First-principles data

## BaPa₂O₆ (space group P4/mmm, #123)
GGA-PBEsol results
magnetic moment per atom: 0.00 μB per atom

## Rh₂TeS₂ (space group Pbcn, #60)
r²SCAN results
magnetic moment per atom: 0.00 μB per atom

## K₂AgFeF₆ (space group Fm3̄m, #225)
r2SCAN+U results
ρ: 3.75 g/cm^3
energy relative to the most stable decomposition products: 17 meV per atom

## NiOsO4 (space group Cmcm)
r²SCAN results
largest atomic magnetic moment: 1.42 μ_B
net magnetization: 0.00 T

## ThUTe2 (space group P4/mmm)
GGA-PBE results
magnetic moment per atom: 0.00 μB per atom

## SrAs2O6 (space group P-31m)
HSE results
ΔH_f: -1.82 eV per atom

## Ca₂ReN₃ (space group C2/c, #15), NM calculation
GGA-PBE results
volume per atom: 20.5 A^3/atom

## CsCuF₃ (space group I4/mcm, #140)
r²SCAN results
energy of antiparallel relative to parallel spins with identical cell and atomic positions: -77.4 meV per magnetic atom
Δ(E_AFM − E_FM) per +1% volumetric strain: -0.69 meV per magnetic atom
relative volume excess of the ferromagnetic state over the antiparallel spin state: -0.43 %
moment magnitude with parallel spin alignment relative to that with antiparallel alignment: 1.07

## β-Tm₂Si₂O₇
HSE results
remark: 4f levels left out
theoretical band gap: 6.75 eV

## W₉B₄P₄ (space group P4̄m2, #115)
r²SCAN results
bulk modulus: 296 GPa

## TlCuMn₃Se₄ (space group Cmme, #67)
r²SCAN results
volume per atom: 26.1 A^3/atom

## NiCrO₃ (space group R3̄, #148)
r2SCAN+rVV10 results
ρ: 5.66 g/cm^3
energy relative to the most stable decomposition products: 23 meV per atom
atomization energy per atom: 5.25 eV per atom
Fermi-level density of states: 0.21 per eV per atom

## Mg₂Mn₃Ge₃ (space group P6₃/mcm, #193)
r²SCAN results
remark: the magnetic order is undecided
magnetic moment per atom: 0.50 μB per atom

## Hg₂SeO₂F₂ (space group P2/c, #13)
r2SCAN+rVV10 results
ρ: 7.53 g/cm^3
energy relative to the most stable decomposition products: 27 meV per atom
atomization energy per atom: 2.75 eV per atom

## RaSrSF₂ (space group P4/nmm, #129)
r2SCAN+rVV10 results
theoretical band gap: 3.18 eV

## BeV2O6 (space group Ama2)
r2SCAN+U results
volume per atom: 14.6 A^3/atom